RaAuSF (P4/nmm) was studied in PBEsol, where its hole mass (harmonic mean over directions) equals 0.422 m_e.
SnGeSi4 (I-4m2) (+1.2% shear strain between [110] and [001]) was studied in r2SCAN, where its mean distance to the nearest neighbour equals 2.413 Å, its shortest distance from Sn to its first shell of neighbours equals 2.550 Å and its longest distance from Sn to its first shell of neighbours equals 2.559 Å.
BaReN3 (Cmcm) was studied in HISS+SOC, where its volume equals 16 Å³/atom.
GaBP2 (P3m1) ((0001) in-plane biaxial strain of +1.5%) was studied in PET-OMAD-S+D3(BJ) (machine-learned potential) (remark: without LO-TO splitting), where its highest zone-center phonon frequency equals 728 cm-1.
KZrAsO5 (C2/c) was studied in PBEsol, where its volume equals 15 Å³/atom.
Ba2Br5 (Ibam) was studied in r2SCAN+SOC, where its volume equals 33 Å³/atom.
ordered Cd0.75Hg0.25Se (R3m) (same cell size and shape as Cd3HgS4) was studied in HSE06, where its theoretical band gap equals 1.1 eV.
AuH4WNS4 (I-4) (same cell size and shape as AgH4WNS4) was studied in MACE-MPA-0+D3(BJ) (machine-learned potential), where its lowest optical phonon at the zone centre (negative if imaginary) equals -139.0 cm⁻¹.
Y2AsN (P4/mmm) was studied in optB88-vdW (remark: without LO-TO splitting), where its highest zone-center phonon frequency equals 285 cm-1.
Within r2SCAN, ordered Cd0.5Zn0.5S0.5Se0.5 (Pmm2) ((001) in-plane biaxial strain of +2.4%) is found to have a lattice constant a of 4.126 Å, a lattice constant b of 4.177 Å, a lattice constant c of 5.648 Å, a density of 4.928 g/cm³, a mean distance to the nearest neighbour of 2.452 Å and a shortest distance from Se to its first shell of neighbours of 2.474 Å.
ordered W0.5Mo0.5O2 (Cmmm) (uniaxial [001] strain of -2.25%) was studied in TPSS, where its density of states within about 0.2 eV of the Fermi level equals 0.257 states/eV per atom.
ordered In0.25Ga0.25Al0.5Sb (P-42m) was studied in OFR2, where its volume equals 30 Å³/atom.
ZnIn2 (I4/mcm) was studied in r2SCAN, where its formation energy equals 0.0 eV/atom.
Within LDA, Rb2LiAlF6 (Fm-3m) is found to have a theoretical smallest direct gap of 7.859 eV.
Within PET-OMat-S (machine-learned potential), ordered CuIn0.5Ga0.5Te2 (I-42m) is found to have a lowest optical phonon at the zone centre (negative if imaginary) of 46.18 cm⁻¹, a mean lattice thermal conductivity at 300 K of 6.694 W/(m K), a lattice thermal conductivity across the c axis at 300 K of 7.032 W/(m K), a lattice thermal conductivity along the c axis at 300 K of 6.018 W/(m K) and a mean lattice thermal conductivity at 300 K with a single isotope of each element of 6.791 W/(m K).
Sr2Ga2Al (Immm) was studied in MACE-MPA-0 (machine-learned potential) (remark: doubtful: it relaxed to a cell whose proportions differ from the given one's by over 8%), where its shear modulus (Hill average) equals 18.69 GPa, its Young's modulus (Hill average) equals 47.22 GPa, its Poisson's ratio (Hill average) equals 0.263, its longitudinal speed of sound in a polycrystal equals 3.782 km/s, its transverse speed of sound in a polycrystal equals 2.144 km/s and its elastic Debye temperature equals 234.0 K.